First-principles data

We ran r2SCAN+rVV10 on Ga₂Sn₂Bi (P4/mbm) and found that its color coordinate L* is 94, its CIELAB red-green coordinate a* is 1, its CIELAB b* is 1 and its CIELAB chroma C* is 2. When Rb4UNp3S8 (R-3m) is calculated with r2SCAN+rVV10, the magnitude of m_s(U) with SOC is 2.35 μB and the magnitude of m_s(Np) with SOC is 3.52 μB. When Bi₁₂SbO₂₀ (I23) is calculated with r2SCAN meta-GGA, the minimum antimony–oxygen bond distance d_min is 1.90 Å and the minimum bismuth–oxygen bond distance d_min is 2.10 Å. We ran r2SCAN meta-GGA on Cd2SiF8 (C2/m) and found that its conduction-band density-of-states effective mass is 0.53 m0, its conduction band effective density of states N_c at 300 K is 9.6e+18 cm^-3, its CB1–CB2 separation is 2.85 eV, its hole mass is 3.0 m0, its valence-band density-of-states effective mass is 17 m0 and its N_v at 300 K is 1.7e+21 cm^-3. When Nb₂Pd₈Pt (C2/m) is calculated with r2SCAN meta-GGA, the interband ε_2 averaged over 800–2500 nm is 49. When C₇H₈IN (P2₁2₁2₁) is calculated with HSE06 hybrid DFT, the computed bandgap is 4.2 eV. When RbNiRhCl₆ (P312) is calculated with r2SCAN+U+rVV10, the volume is 27 Å³ per atom. When NiCrO₄ (Cmcm) is calculated with HSE06 hybrid DFT, the computed min. direct gap is 3.18 eV. We ran r2SCAN meta-GGA on Rb₂KMg₂F₇ (I4/mmm) and found that its conduction-band effective mass parallel to the ab plane is 0.54 m0 and its effective electron mass in the c direction is 0.78 m0. When SrMg₃₀ZnO₃₂ (P4/mmm) is calculated with r2SCAN meta-GGA, the volume is 10 Å³ per atom. We ran r2SCAN meta-GGA on CaY2Sc (R3m) and found that its Ca-3d N(E_F) per eV per Ca atom is 0.55, its Y-4d N(E_F) per eV per Y atom is 0.68 and its Sc-3d N(E_F) per eV per Sc atom is 0.89. We ran HSE06 hybrid DFT on TiSnF₆ (P2/c) and found that its computed min. direct gap is 4.33 eV, its computed band gap including spin-orbit coupling is 4.32 eV and its computed smallest direct gap including spin–orbit coupling (SOC) is 4.32 eV.